First-principles data

formula  space group  case  theory  remark  result
α-quartz silicon(IV) oxide  #154  Nb incorporated on the Si sublattice, charge 0, spin 1/2, about C2 symmetry, nucleus: O with 2 Si at 1.61 to 1.62 Å, 3.55 Å from the atom with the most spin, mean of 2 alike  HSE06  -  isotropic ¹⁷O hyperfine constant A_iso -0.41 MHz; electron–nuclear dipolar coupling constant T for ¹⁷O (A∥ = A_iso + 2T) -0.31 MHz; ¹⁷O quadrupolar coupling constant C_Q -5.37 MHz; η 0.25; spin density integrated over the atom's Voronoi cell 0.005 electrons; PAW-sphere p spin population of the atom 0.001 electrons
monoclinic hafnium dioxide  #14  Ti incorporated on the Hf sublattice, charge -2, spin 1, about C1 symmetry, nucleus: O with 3 Hf at 2.09 to 2.21 Å and 1 Ti at 2.26 Å, 2.26 Å from the atom with the most spin  r2SCAN on HSE06 geometries  in a test radical the isotropic part was over 25% off the all-electron value  isotropic ¹⁷O hyperfine constant A_iso -0.45 MHz; electron–nuclear dipolar coupling constant T for ¹⁷O (A∥ = A_iso + 2T) -1.31 MHz
sapphire (aluminium oxide)  -  O self-interstitial next to an O self-interstitial, charge -1, spin 1/2, about C1 symmetry, nucleus: O with 1 O at 1.40 Å and 3 Al at 1.81 to 2.24 Å, part of the defect, 2.28 Å from the atom with the most spin  PBEsol on HSE06 geometries  this charge is never the stable one  isotropic ¹⁷O hyperfine constant A_iso 10.0 MHz; electron–nuclear dipolar coupling constant T for ¹⁷O (A∥ = A_iso + 2T) -0.96 MHz; ¹⁷O quadrupolar coupling constant C_Q -16.9 MHz; spin density integrated over the atom's Voronoi cell 0.003 electrons